First-principles data

* AlInSb2 (100) [Pmc2_1]: r²SCAN+rVV10 surface energy σ 0.58 J/m²
* Tl2Se3 (dithallium triselenide) [R-3m], (11-23) face: r²SCAN+rVV10 surface energy σ 0.37 J/m²
* KIn3Cl4 [R3m], (11-23) surface: r²SCAN+rVV10 surface energy σ 0.26 J/m²
* CrO33Ta12 (001) [C2], nonmagnetic calculation: r2SCAN (remark: may be polar) surface energy σ 1.41 J/m²
* I3OPa (102) [Pnma]: r²SCAN+rVV10 surface energy σ 0.12 J/m²
* Bi6N8O32RhTh (221) [Cm]: r²SCAN+rVV10 (remark: perhaps lowered by a distortion) surface energy σ 0.34 J/m²
* Cu2K4STe2 (310) [C2/c]: r2SCAN surface energy σ 0.24 J/m²
* Ga2GeSnTe2 (0001) [R3m]: r²SCAN+rVV10 surface energy σ 0.12 J/m²
* Hf3Pt2CuIn2Sb [I-4m2], (110) surface: r2SCAN surface energy σ 1.90 J/m²
* Hf2Re6Y (311) [Cmcm]: r2SCAN surface energy σ 2.90 J/m²
* Ir3O11Pb3 (100) [Pn-3]: r2SCAN surface energy σ 0.82 J/m²
* double perovskite AgCl6Cs2Tl (221): r²SCAN+rVV10 surface energy σ 0.36 J/m²